{"compound": "non-crystalline In-Zn oxide of metal composition In:Zn = 1:2", "system": "Zn atom (bonded to 4 O; 3.53 Å from the defect) at interstitial H (charge -1; as H on metal; nearest metals Zn at 1.8 Å, In at 2.0 Å, Zn at 2.8 Å, Zn at 3.0 Å and In at 3.0 Å)", "method": "r2SCAN meta-GGA", "remark": "such values missed their lab check; a learned potential made the glass; usually not the lowest form at this charge", "C_Q (e²qQ/h) of ⁶⁷Zn [MHz]": -14.8, "electric-field-gradient (EFG) asymmetry η": 0.53}
{"compound": "a-InGaZnO (In:Ga:Zn = 5:1:3)", "system": "Zn atom (bonded to 5 O; 3.71 Å from the defect) at interstitial H (charge +1; as a hydroxyl; nearest metals Zn at 2.4 Å, Zn at 2.5 Å, Zn at 2.5 Å, In at 2.6 Å and In at 2.7 Å)", "method": "LAK on r2SCAN geometries", "remark": "such values missed their lab check; a learned potential made the glass; the structure isn't a minimum in HSE06; includes a lasting rearrangement of the glass", "C_Q (e²qQ/h) of ⁶⁷Zn [MHz]": 17.7}
{"compound": "a-InGaZnO (In:Ga:Zn = 1:1:4)", "system": "Zn atom (bonded to 4 O; 3.89 Å from the defect) (the lower in coupling of 2 such) at an O vacancy with one H 4.2 Å away (charge -1; as H on metal; the missing O was bonded to 1 In and 3 Zn; the metals nearest to the vacant site are Ga at 1.5 Å, In at 1.8 Å, Zn at 2.5 Å, Zn at 2.6 Å and Zn at 3.3 Å)", "method": "LAK on r2SCAN geometries", "remark": "such values missed their lab check; a learned potential made the glass; metals trap two of the electrons, and in HSE06 such forms are almost never as stable as charge +1", "C_Q (e²qQ/h) of ⁶⁷Zn [MHz]": -23.0}
{"compound": "a-InGaZnO (In:Ga:Zn = 2:1:1)", "system": "Zn atom (bonded to 4 O; 3.10 Å from the defect) at interstitial H (charge +1; as a hydroxyl; nearest metals Ga at 2.4 Å, Ga at 2.6 Å, Ga at 2.8 Å, In at 3.1 Å and Zn at 3.1 Å)", "method": "LAK on r2SCAN geometries", "remark": "such values missed their lab check; a learned potential made the glass", "C_Q (e²qQ/h) of ⁶⁷Zn [MHz]": -28.2}
{"compound": "non-crystalline Ga-Zn oxide of metal composition Ga:Zn = 1:2", "system": "Zn atom (bonded to 4 O at 1.90 to 2.07 Å), defect-free, quenched sample 4", "method": "HSE06 on r2SCAN geometries", "remark": "such values missed their lab check; a learned potential made the glass", "C_Q (e²qQ/h) of ⁶⁷Zn [MHz]": 32.3}
{"compound": "non-crystalline In-Zn oxide of metal composition In:Zn = 1:5", "system": "Zn atom (with a share of the trapped electrons; neighbours O at 1.95 and 2.00 Å; nearest metal Zn at 2.37 Å; 4.43 Å from the defect) at interstitial H (charge -1; as a hydroxyl; nearest metals Zn at 2.4 Å, Zn at 2.5 Å, Zn at 2.7 Å, Zn at 2.8 Å and Zn at 2.8 Å)", "method": "r2SCAN meta-GGA", "remark": "such values missed their lab check; a learned potential made the glass; it may ionize in a larger cell; metals trap two of the electrons, and in HSE06 such forms are almost never as stable as charge +1", "C_Q (e²qQ/h) of ⁶⁷Zn [MHz]": 41.5, "electric-field-gradient (EFG) asymmetry η": 0.38}
{"compound": "amorphous In-Ga-Zn oxide (In:Ga:Zn = 1:1:2)", "system": "Zn atom (bonded to 5 O; to 4 O without the defect; 4.00 Å from the defect) at an O vacancy with one H 3.1 Å away (charge -1; as H on metal; the missing O was bonded to 1 In, 1 Ga and 2 Zn; the metals nearest to the vacant site are In at 1.7 Å, In at 2.1 Å, Zn at 2.2 Å, Ga at 2.7 Å and Zn at 3.2 Å)", "method": "r2SCAN meta-GGA", "remark": "such values missed their lab check; a learned potential made the glass; metals trap two of the electrons, and in HSE06 such forms are almost never as stable as charge +1; includes a lasting rearrangement of the glass", "C_Q (e²qQ/h) of ⁶⁷Zn [MHz]": 33.7, "electric-field-gradient (EFG) asymmetry η": 0.88}
{"compound": "non-crystalline In-Zn oxide of metal composition In:Zn = 2:1", "system": "Zn atom (bonded to 4 O; 3.93 Å from the defect) at an O vacancy (charge +2; the missing O was bonded to 3 In; nearest metals In at 1.9 Å, In at 2.2 Å, In at 2.5 Å, In at 3.0 Å and In at 3.2 Å)", "method": "LAK on r2SCAN geometries", "remark": "such values missed their lab check; a learned potential made the glass", "C_Q (e²qQ/h) of ⁶⁷Zn [MHz]": -12.9}
{"compound": "non-crystalline In-Zn oxide of metal composition In:Zn = 1:3", "system": "Zn atom (bonded to 4 O; 2.81 Å from the defect) at an O vacancy (charge +2; the missing O was bonded to 4 Zn; nearest metals Zn at 2.2 Å, Zn at 2.4 Å, Zn at 2.5 Å, Zn at 2.8 Å and Zn at 3.5 Å)", "method": "HSE06 on r2SCAN geometries", "remark": "such values missed their lab check; a learned potential made the glass", "C_Q (e²qQ/h) of ⁶⁷Zn [MHz]": 35.2}
{"compound": "a-InGaZnO (In:Ga:Zn = 3:2:1)", "system": "Zn atom (bonded to 4 O at 1.89 to 2.06 Å), defect-free, quenched sample 6", "method": "HSE06 on r2SCAN geometries", "remark": "such values missed their lab check; a learned potential made the glass", "C_Q (e²qQ/h) of ⁶⁷Zn [MHz]": -22.5}
{"compound": "amorphous In-Ga-Zn oxide (In:Ga:Zn = 3:1:1)", "system": "Zn atom (bonded to 4 O at 1.91 to 2.06 Å), defect-free, quenched sample 7", "method": "r2SCAN meta-GGA", "remark": "such values missed their lab check; a learned potential made the glass", "C_Q (e²qQ/h) of ⁶⁷Zn [MHz]": -19.5, "electric-field-gradient (EFG) asymmetry η": 0.54}
{"compound": "amorphous Ga-Zn oxide (Ga:Zn = 2:1)", "system": "Zn atom (bonded to 4 O at 1.93 to 1.99 Å), defect-free, quenched sample 8", "method": "HSE06 on r2SCAN geometries", "remark": "such values missed their lab check; a learned potential made the glass; the sign means little, as η is near 1", "C_Q (e²qQ/h) of ⁶⁷Zn [MHz]": -11.4}
{"compound": "amorphous In-Zn oxide (In:Zn = 1:1)", "system": "Zn atom (bonded to 4 O at 1.97 to 2.08 Å), defect-free, quenched sample 6", "method": "r2SCAN meta-GGA", "remark": "such values missed their lab check; a learned potential made the glass", "C_Q (e²qQ/h) of ⁶⁷Zn [MHz]": 31.2, "electric-field-gradient (EFG) asymmetry η": 0.57}
{"compound": "a-InGaZnO (In:Ga:Zn = 1:3:6)", "system": "Zn atom (bonded to 5 O at 1.99 to 2.40 Å), defect-free, quenched sample 8", "method": "r2SCAN meta-GGA", "remark": "such values missed their lab check; a learned potential made the glass", "C_Q (e²qQ/h) of ⁶⁷Zn [MHz]": 9.7, "electric-field-gradient (EFG) asymmetry η": 0.35}
{"compound": "InGaZnO4 (amorphous)", "system": "Zn atom (with a share of the trapped electrons; neighbours O at 2.06, 2.16, 2.17 and 2.26 Å; nearest metal Ga at 2.60 Å; 1.94 Å from the defect) at an O vacancy holding one H (charge -1; as H on metal; the missing O was bonded to 2 Ga and 1 Zn; nearest metals Ga at 1.4 Å, Zn at 1.9 Å, Ga at 2.3 Å, Ga at 3.0 Å and Zn at 3.4 Å)", "method": "HSE06 on r2SCAN geometries", "remark": "such values missed their lab check; a learned potential made the glass; it may ionize in a larger cell; metals trap two of the electrons, and in HSE06 such forms are almost never as stable as charge +1", "C_Q (e²qQ/h) of ⁶⁷Zn [MHz]": -15.7, "electric-field-gradient (EFG) asymmetry η": 0.68}
{"compound": "non-crystalline Ga-Zn oxide of metal composition Ga:Zn = 1:1", "system": "Zn atom (with a share of the trapped electrons; neighbours O at 1.98, 1.98 and 2.28 Å; nearest metal Ga at 2.38 Å; 2.39 Å from the defect) at interstitial H (charge -1; as a hydroxyl; nearest metals Ga at 2.3 Å, Zn at 2.4 Å, Zn at 2.6 Å, Zn at 2.7 Å and Zn at 2.9 Å)", "method": "HSE06 on r2SCAN geometries", "remark": "such values missed their lab check; a learned potential made the glass; metals trap two of the electrons", "C_Q (e²qQ/h) of ⁶⁷Zn [MHz]": 27.9, "electric-field-gradient (EFG) asymmetry η": 0.69}